Simulation summary

We ran hybrid DFT (HSE06) on a defect pair of substitutional Ge on the Zr site and substitutional La on the Zr site in monoclinic ZrO₂ (P2₁/c, #14) (charge 0, spin 1/2, about C1 symmetry, nucleus: O with 1 Ge at 1.87 Å, 1 O at 2.15 Å, 1 Zr at 2.17 Å and 1 La at 2.52 Å, 2.15 Å from the atom with the most spin) (remark: a lower, rearranged state exists) and found that its ¹⁷O A-tensor eigenvalue of smallest magnitude is 3.47 MHz, its ¹⁷O principal hyperfine coupling constant (middle by magnitude) is 4.48 MHz, its ¹⁷O principal hyperfine coupling constant (largest in magnitude) is -197 MHz and its core contribution to the ¹⁷O Fermi contact term is 57.8 MHz.

We ran hybrid DFT (HSE06) on a defect pair of substitutional W on the Hf site and an interstitial H atom in baddeleyite-type HfO₂ (charge 0, spin 1/2, about C1 symmetry, nucleus: O with 1 W at 2.01 Å, 2 Hf at 2.05 to 2.14 Å and 1 H at 2.18 Å, 2.01 Å from the atom with the most spin) and found that its ¹⁷O A-tensor eigenvalue of smallest magnitude is 8.54 MHz, its ¹⁷O principal hyperfine coupling constant (middle by magnitude) is 11.3 MHz, its ¹⁷O principal hyperfine coupling constant (largest in magnitude) is -12.0 MHz and its core contribution to the ¹⁷O Fermi contact term is 3.77 MHz.

When Na on Mg's site next to a vacancy of Mg in MgO (Fm-3m) (charge 0, spin 3/2, about Cs symmetry, nucleus: O with 5 Mg at 2.04 to 2.08 Å, 3.05 Å from the atom with the most spin, mean of 2 alike) is calculated with hybrid DFT (HSE06), the ¹⁷O A-tensor eigenvalue of smallest magnitude is -1.01 MHz, the ¹⁷O principal hyperfine coupling constant (middle by magnitude) is 1.24 MHz, the ¹⁷O principal hyperfine coupling constant (largest in magnitude) is -14.0 MHz and the core contribution to the ¹⁷O Fermi contact term is 5.27 MHz.

When a defect pair of substitutional Si on the Hf site and substitutional W on the Hf site in HfZrO₄ (Pc, #7) (polar orthorhombic phase, Hf and Zr in alternate (001) planes, charge +1, spin 1/2, about C1 symmetry, nucleus: O with 1 W at 2.08 Å and 2 Zr at 2.11 to 2.17 Å, 2.08 Å from the atom with the most spin) is calculated with hybrid DFT (HSE06), the ¹⁷O A-tensor eigenvalue of smallest magnitude is 4.03 MHz, the ¹⁷O principal hyperfine coupling constant (middle by magnitude) is 5.18 MHz, the ¹⁷O principal hyperfine coupling constant (largest in magnitude) is -12.4 MHz and the core contribution to the ¹⁷O Fermi contact term is 2.99 MHz.

When substitutional Ru on the Ti site in rutile TiO₂ (P4₂/mnm, #136) (charge -1, spin 1/2, about D2h symmetry, nucleus: O with 2 Ti at 1.86 to 1.94 Å and 1 Ru at 2.05 Å, 2.05 Å from the atom with the most spin, mean of 4 alike) is calculated with hybrid DFT (HSE06), the ¹⁷O A-tensor eigenvalue of smallest magnitude is 1.50 MHz, the ¹⁷O principal hyperfine coupling constant (middle by magnitude) is 3.26 MHz, the ¹⁷O principal hyperfine coupling constant (largest in magnitude) is -5.48 MHz and the core contribution to the ¹⁷O Fermi contact term is 1.19 MHz.

When a defect pair of substitutional Ca on the Y site and substitutional N on the O site in cubic Y₂O₃ (Ia3̄, #206) (charge -1, spin 1/2, on the Y site with 6 O at a mean 2.28 Å, about C1 symmetry, nucleus: O with 4 Y at 2.26 to 2.31 Å, 3.0 Å from the atom with the most spin) is calculated with hybrid DFT (HSE06), the ¹⁷O A-tensor eigenvalue of smallest magnitude is -5.48 MHz, the ¹⁷O principal hyperfine coupling constant (middle by magnitude) is -5.53 MHz, the ¹⁷O principal hyperfine coupling constant (largest in magnitude) is -19.9 MHz and the core contribution to the ¹⁷O Fermi contact term is 3.86 MHz.

When Hf on Al's site next to interstitial H in theta-Al2O3 (C2/m) (charge +1, spin 1/2, on the Al site with 6 O at a mean 1.93 Å, about Cs symmetry, nucleus: O with 2 Al at 1.77 to 1.82 Å and 1 Hf at 2.02 Å, 2.4 Å from the atom with the most spin, mean of 2 alike) is calculated with hybrid DFT (HSE06) (remark: this charge is never the stable one), the ¹⁷O A-tensor eigenvalue of smallest magnitude is -32.4 MHz, the ¹⁷O principal hyperfine coupling constant (middle by magnitude) is -33.0 MHz, the ¹⁷O principal hyperfine coupling constant (largest in magnitude) is -62.1 MHz and the core contribution to the ¹⁷O Fermi contact term is 6.70 MHz.

When Ru on Ge's site in rutile GeO2 (P42/mnm) (charge +1, spin 3/2, about D2h symmetry, nucleus: O with 3 Ge at 1.87 to 1.92 Å, 4.41 Å from the atom with the most spin, mean of 8 alike) is calculated with hybrid DFT (HSE06), the ¹⁷O A-tensor eigenvalue of smallest magnitude is 0.02 MHz, the ¹⁷O principal hyperfine coupling constant (middle by magnitude) is -0.04 MHz, the ¹⁷O principal hyperfine coupling constant (largest in magnitude) is -0.85 MHz and the core contribution to the ¹⁷O Fermi contact term is 0.14 MHz.

We ran hybrid DFT (HSE06) on a defect pair of substitutional Hf on the Si site and substitutional Sn on the Si site in alpha-quartz SiO₂ (P3₂21, #154) (charge +1, spin 1/2, about C1 symmetry, nucleus: O with 1 Si at 1.62 Å and 1 Hf at 1.92 Å, 2.56 Å from the atom with the most spin) and found that its ¹⁷O A-tensor eigenvalue of smallest magnitude is -6.92 MHz, its ¹⁷O principal hyperfine coupling constant (middle by magnitude) is -7.26 MHz, its ¹⁷O principal hyperfine coupling constant (largest in magnitude) is -30.5 MHz and its core contribution to the ¹⁷O Fermi contact term is 6.19 MHz.

When substitutional Co on the La site in hexagonal La₂O₃ (charge +3, spin 5/2, about Cs symmetry, nucleus: O with 1 Co at 1.79 Å and 3 La at 2.65 to 3.21 Å, 1.79 Å from the atom with the most spin) is calculated with hybrid DFT (HSE06) (remark: a lower, rearranged state exists), the ¹⁷O A-tensor eigenvalue of smallest magnitude is -9.40 MHz, the ¹⁷O principal hyperfine coupling constant (middle by magnitude) is -15.7 MHz, the ¹⁷O principal hyperfine coupling constant (largest in magnitude) is -16.9 MHz and the core contribution to the ¹⁷O Fermi contact term is 13.2 MHz.

We ran hybrid DFT (HSE06) on a defect pair of substitutional Mg on the Zn site and substitutional Sn on the Zn site in zincite (ZnO) (charge +1, spin 1/2, about Cs symmetry, nucleus: O with 1 Sn at 2.02 Å and 3 Zn at 2.04 to 2.05 Å, 2.02 Å from the atom with the most spin, mean of 2 alike) (remark: probably depends on the cell's size) and found that its ¹⁷O A-tensor eigenvalue of smallest magnitude is -129 MHz, its ¹⁷O principal hyperfine coupling constant (middle by magnitude) is -130 MHz, its ¹⁷O principal hyperfine coupling constant (largest in magnitude) is -162 MHz and its core contribution to the ¹⁷O Fermi contact term is 5.20 MHz.